Calculated properties

compound  space group  case  method  result
Co6FeMn  Cmmm  -  PET-OMat-S (machine-learned potential)  VRH shear modulus G 127.5 GPa; isotropic Young's modulus in the Voigt–Reuss–Hill (VRH) scheme 228.2 GPa; isotropic Poisson ratio (VRH) -0.105; polycrystalline longitudinal sound velocity 4.993 km s⁻¹; aggregate shear-wave velocity VS 3.694 km s⁻¹; Debye temperature from elastic constants 543.8 K
GaO3Sb  Cm  -  DFT (PBEsol)  VRH shear modulus G 41.06 GPa; isotropic Young's modulus in the Voigt–Reuss–Hill (VRH) scheme 105.4 GPa; median photon energy of the optical transitions 6.469 eV; isotropic Poisson ratio (VRH) 0.283; polycrystalline longitudinal sound velocity 4.695 km s⁻¹
CoNiRu  P3m1  -  SevenNet-0 (machine-learned potential)  VRH shear modulus G 45.29 GPa; isotropic Young's modulus in the Voigt–Reuss–Hill (VRH) scheme 126.3 GPa; C11 256.3 GPa; C12 156.3 GPa; C13 149.0 GPa; C33 400.8 GPa
Ba4NiAsO8  Cmmm  -  SevenNet-0 (machine-learned potential)  VRH shear modulus G 31.64 GPa; isotropic Young's modulus in the Voigt–Reuss–Hill (VRH) scheme 83.71 GPa; isotropic Poisson ratio (VRH) 0.323; polycrystalline longitudinal sound velocity 4.449 km s⁻¹; aggregate shear-wave velocity VS 2.277 km s⁻¹; Debye temperature from elastic constants 302.9 K
Cr5Ru3  Cmmm  lattice fixed to that of Cr5Fe3  MACE-MPA-0 (machine-learned potential)  VRH shear modulus G 73.98 GPa; isotropic Young's modulus in the Voigt–Reuss–Hill (VRH) scheme 206.1 GPa; isotropic Poisson ratio (VRH) 0.393; polycrystalline longitudinal sound velocity 6.468 km s⁻¹; aggregate shear-wave velocity VS 2.713 km s⁻¹; Debye temperature from elastic constants 403.2 K
Sc2Al2GaN5  R-3m  -  PET-OMat-S (machine-learned potential)  VRH shear modulus G 124.2 GPa; isotropic Young's modulus in the Voigt–Reuss–Hill (VRH) scheme 311.9 GPa; C11 429.0 GPa; C12 127.8 GPa; C13 82.78 GPa; C33 468.7 GPa
FeK2Se2  Ibam  -  PET-OMat-S (machine-learned potential)  VRH shear modulus G 9.64 GPa; isotropic Young's modulus in the Voigt–Reuss–Hill (VRH) scheme 24.97 GPa; isotropic Poisson ratio (VRH) 0.296; polycrystalline longitudinal sound velocity 3.200 km s⁻¹; aggregate shear-wave velocity VS 1.724 km s⁻¹; Debye temperature from elastic constants 184.6 K
CdCl6Rh  R-3  -  SevenNet-0 (machine-learned potential)  VRH shear modulus G 8.44 GPa; isotropic Young's modulus in the Voigt–Reuss–Hill (VRH) scheme 22.53 GPa; C11 34.24 GPa; C12 15.25 GPa; C13 16.84 GPa; C33 38.92 GPa